TaMo4CN4 (space group No. 156), neutral missing N atom (site 3 of 4), 40-atom cell | vdW-DF3-opt2 | electronic density of states near the Fermi level (within about 0.4 eV): 0.377 states/eV per atom
Hf2TiCrN4 (space group No. 119), Fe-for-Cr substitution, 1 in 4 | HSE06 | electronic density of states near the Fermi level (within about 0.4 eV): 0.244 states/eV per atom | spin polarization near the Fermi level: 7.39 % | max. atomic spin moment ms: 3.423 μB
Ta2CSeTe (space group No. 156), P-for-C substitution, 1 in 7 | HSE06+D3(BJ) | electronic density of states near the Fermi level (within about 0.4 eV): 0.200 states/eV per atom
V5CuSi2 (space group No. 115) | GAM (remark: doubtful: the average over energy may be far from the value at the Fermi level itself, and can even change the other way) | electronic density of states near the Fermi level (within about 0.4 eV): 0.865 states/eV per atom
Ba2IrBiN (space group No. 123) | r²SCAN+SOC | electronic density of states near the Fermi level (within about 0.4 eV): 0.367 states/eV per atom
InCoF6 (space group No. 148) | LDA | electronic density of states near the Fermi level (within about 0.4 eV): 0.564 states/eV per atom | spin polarization near the Fermi level: -79.62 % | max. atomic spin moment ms: 3.036 μB
AgIn (space group No. 191) | r2SCAN | electronic density of states near the Fermi level (within about 0.4 eV): 0.339 states/eV per atom
Ti3NbGe5Si3 (space group No. 3) | TM | electronic density of states near the Fermi level (within about 0.4 eV): 0.315 states/eV per atom
TaW2Al (space group Immm) | HISS (remark: doubtful: it relaxed to a cell whose proportions differ from the given one's by over 8%) | electronic density of states near the Fermi level (within about 0.4 eV): 0.387 states/eV per atom
IrPd5 (space group No. 187), Ag-for-Pd substitution (site 2 of 3), 1 in 45 | PBEsol | electronic density of states near the Fermi level (within about 0.4 eV): 1.694 states/eV per atom
CoNb3S6 (space group No. 182), Zr-for-Nb substitution (site 1 of 2), 1 in 12 | HSEsol (remark: doubtful: a missing or small moment may come from starting with too little spin, or none) | electronic density of states near the Fermi level (within about 0.4 eV): 0.196 states/eV per atom
IrPdNi2Si2 (space group No. 99), neutral missing Ni atom, 24-atom cell | HSE06 | electronic density of states near the Fermi level (within about 0.4 eV): 0.285 states/eV per atom
Ta6MoC7 (space group No. 12), neutral missing C atom (site 3 of 4), 42-atom cell | r2SCAN | electronic density of states near the Fermi level (within about 0.4 eV): 0.323 states/eV per atom
RhCo (space group No. 156), Ag-for-Rh substitution (site 5 of 7), 14.3% Ag | PBEsol | electronic density of states near the Fermi level (within about 0.4 eV): 1.223 states/eV per atom | spin polarization near the Fermi level: -17.06 % | net spin magnetisation per cell: 13.55 μB | max. atomic spin moment ms: 1.896 μB
Ba2CuO3 (space group Immm), La substituting for Ba, 1 in 10 | vdW-DF2 (remark: doubtful: the average over energy may be far from the value at the Fermi level itself, and can even change the other way) | electronic density of states near the Fermi level (within about 0.4 eV): 0.164 states/eV per atom
Sc8As3Se4 (space group No. 12), Sn-for-As substitution (site 2 of 2), 1 in 6 | mBEEF | electronic density of states near the Fermi level (within about 0.4 eV): 0.464 states/eV per atom